{"formula": "amorphous indium gallium oxide with an atomic In:Ga ratio of 1:2", "case": "O atom (neighbours Ga at 1.82 Å (which has 4 O), Ga at 1.96 Å (3 O), In at 2.10 Å (5 O); 2.35 Å from the defect) at an O vacancy (charge 0; the missing O was bonded to 1 In and 2 Ga; nearest metals Ga at 1.5 Å, In at 1.9 Å, Ga at 2.4 Å, In at 3.2 Å and Ga at 3.6 Å)", "xc": "DFT-r2SCAN", "remark": "not checked against measurements; a learned potential made the glass; with the core hole its sign may differ", "O 1s binding energy shift in the initial-state approximation, relative to the O mean in the pristine film [eV]": 0.56, "change in the atom's initial-state O 1s binding energy on introducing the defect [eV]": 0.45}
{"formula": "lone Co adatom on the Cr-alloyed Mo(110) surface, with Cr in 25% of top-layer sites", "xc": "transition-state theory on RPBE with PBEsol's prefactor", "remark": "not checked against measurements; functionals disagree on its spin; the added element's arrangement is assumed; the prefactor is assumed, and may be tenfold off", "atomic exchange rate per path, adatom with surface atom, at 25 °C [s⁻¹]": 2.1e-12, "atomic exchange rate per path, adatom with surface atom, at 100 °C [s⁻¹]": 1.4e-07, "atomic exchange rate per path, adatom with surface atom, at 250 °C [s⁻¹]": 0.045, "atomic exchange rate per path, adatom with surface atom, at 400 °C [s⁻¹]": 51}
{"formula": "monoclinic ZrO2", "sg": "P21/c, monoclinic", "case": "aluminum at the zirconium position neighboring aluminum at the zirconium position (AlZr–AlZr), charge -1, spin 1/2, about C1 symmetry, nucleus: Zr with 7 O at 2.09 to 2.25 Å, 3.42 Å from the atom with the most spin", "xc": "PBEsol on HSE06 geometries", "remark": "this charge is never the stable one; the isotropic part lacks core polarization", "⁹¹Zr dipolar hyperfine term T (A∥ = a_iso + 2T) [MHz]": -0.21}
{"formula": "glassy CaMgSi2O6", "case": "reaction Ca-O + H2 → Ca-H + H-O of one molecule with one Ca-O bond, at one 2.45 Å bond picked for a low product, with the attacked Ca bonded to 5 O, and the leaving O to 1 Si, 1 Mg and 1 Ca at angles of 98° and 137° to the bond", "xc": "PBE0-D3(BJ) on r²SCAN+rVV10 geometries", "remark": "not checked against measurements; a learned potential made the glass; other bonds change too; the search is unsure in glasses with a metal", "pre-reactive complex energy relative to the separated reactants (free molecule and empty glass) [eV]": 0.17}